Simulation summary

Formula, Space group, System, Theory, Remark, Result, expt.
ZnP2, Pna21, -, DFT (PBEsol), -, formation energy from the elements -0.24 eV atom⁻¹, "ZnP2 (phase not stated): formation enthalpy = -101.7 kJ/mol, or -0.3513 eV/atom (298 K)"
Co9Mg2Ca, C2/m, "Ag substituting for Mg (Ag_Mg), on 1 of 6 sublattice sites", r2SCAN meta-GGA, -, electronic density of states near the Fermi level (within about 0.4 eV) 0.776 states/eV per atom; spin polarization around the Fermi energy -64.72 %; total spin moment ms of the cell 45.15 Bohr magnetons; maximum local spin moment 1.921 Bohr magnetons, -
VGa4O8, C2/m, "Sn substituting for Ga (Sn_Ga) (4-fold site), on 1 of 8 sublattice sites", r²SCAN+rVV10, -, total spin moment ms of the cell 3 Bohr magnetons; maximum local spin moment 1.270 Bohr magnetons, -
Co6Fe5Ge, Immm, -, r2SCAN meta-GGA, -, density ρ 8.463 g/cc; average nearest-neighbor distance 2.446 Å; a 4.026 Å; length of lattice vector b 5.689 Å; unit cell dimension c 12.09 Å; mean nearest-neighbour (NN) distance of iron for a coordination number of 8 2.461 Å, -
AlAg2(001), C2/c, 11.5 Å thick layer, r2SCAN meta-GGA, -, specific surface energy 0.88 J m-2, -
Sc2Bi3SbTe9, P1, "neutral Bi vacancy (site 3 of 3), 30-atom cell, from the pure elements", r²SCAN+D3(BJ)-ATM, -, formation energy E_f 2.46 eV, -
Cd4SeTe2S, Pm, -, DFT-LDA, -, formation energy from the elements -0.45 eV atom⁻¹, -
CaLaSe2, I41/amd, "neutral La-on-Ca antisite, 32-atom cell, from the pure elements", DFT-LDA, doubtful: it includes the strain energy of another functional's geometry, formation energy E_f -0.07 eV, -
In6Ir4Ba, I-42m, -, r2SCAN meta-GGA, -, electronic density of states near the Fermi level (within about 0.4 eV) 0.625 states/eV per atom, -
Ga3Au4La2Sb, P-4m2, -, HISS, -, electronic density of states near the Fermi level (within about 0.4 eV) 0.378 states/eV per atom, -
CaAuAl, P4/nmm, "(100) surface, 10.7 Å film", r2SCAN meta-GGA, -, specific surface energy 1.00 J m-2, -
SnLiAs, R-3m, -, r2SCAN meta-GGA, -, formation energy from the elements -0.44 eV atom⁻¹, -
RbIn4I5, I4/m, -, rVV10, -, calculated minimum direct energy gap 1.688 eV, -
Y6As5S, C2/m, "neutral Y vacancy (V_Y) (site 1 of 2), calculated in a cell of 36 atoms", r2SCAN meta-GGA, -, average outward breathing displacement of the defect's nearest neighbours 0.049 Å; maximum host-atom displacement Δr_max 0.131 Å, -
SrCaAuAg, -, "(110) film, about 8 Å thick, with Zn for the outermost Ag", HSE06 hybrid DFT, -, electronic density of states near the Fermi level (within about 0.2 eV) 0.698 states/eV per atom, -
BaN3Cl(010), P21/m, 8.9 Å thick layer, PBEsol+D3, -, EA 1.42 eV, -
CdSr2O3(10-10), P-3m1, 6.1 Å thick layer, HSE06 hybrid DFT, "doubtful: the cells may differ in a second way, such as a distortion that only some of them made, so their differences needn't come from the stated change", calculated electronic band gap 2.83 eV, -
CuTi3(110), P4/mmm, 6.1 Å thick layer, r2SCAN meta-GGA, -, WF 3.96 eV, -
AlZn2Y3Mg3(10-10), P-62m, 19.7 Å thick layer, DFT-LDA, -, electronic density of states near the Fermi level (within about 0.2 eV) 0.770 states/eV per atom, -
Mg5VO6, C2/m, -, DFT (PBEsol), doubtful: the result may have an error that comes from the set-up or the analysis, calculated width of the largest electronic gap close to EF 0.654 eV, -
SnBa4P, P4/mmm, "neutral Sn vacancy (V_Sn), 24-atom supercell, referenced to the pure elements", DFT (PBEsol), -, formation energy E_f 2.47 eV, -
Pt2AuSn4, R-3m, -, PET-OMat-S (machine-learned potential), -, average volume per atom 22.9 Å^3/atom, -
SnGaRu2Sc4, R-3m, "neutral Sc-on-Ga antisite defect (Sc_Ga), calculated in a cell of 32 atoms", HSEsol, -, electronic density of states near the Fermi level (within about 0.4 eV) 0.423 states/eV per atom, -
AlCuPt(110), F-43m, 4.1 Å thick layer, DFT (PBEsol), -, electronic density of states near the Fermi level (within about 0.2 eV) 0.392 states/eV per atom, -
AgRu2Y4, -, "(0001) surface slab, ≈8-Å-thick layer, indices in the ordered crystal's lattice basis", DFT-LDA, -, electronic density of states near the Fermi level (within about 0.2 eV) 0.570 states/eV per atom, -
Mo2ZrSe4Te2, Cm, -, r²SCAN+D3(BJ), -, formation energy from the elements -0.73 eV atom⁻¹, -
Cd3Mg2S4Te(11-20), R3m, 4.2 Å thick layer, DFT (PBEsol), -, specific surface energy 0.34 J m-2, -
delta-platinum dibismuthide(100), -, 11.2 Å thick layer, r2SCAN meta-GGA, -, WF 4.40 eV, -
CoBr2, P-3m1, "sheet, 4 layers", r²SCAN+rVV10, -, EA 5.16 eV, -
WNb2Si3Ge3, C2, -, HSEsol, -, calculated electronic band gap 0.00 eV, -
GaAgV4C2, P-6m2, -, DFT (PBEsol), -, elastic constant C33 315.3 GPa; elastic constant C44 81.43 GPa; νH 0.262; longitudinal acoustic velocity (polycrystalline average) 6.749 km/s; isotropic aggregate VS 3.832 km/s; Debye characteristic temperature from elastic data 555.7 K, -
InPdPtY, P-3m1, -, DFT (PBEsol), -, electronic density of states near the Fermi level (within about 0.4 eV) 0.522 states/eV per atom, -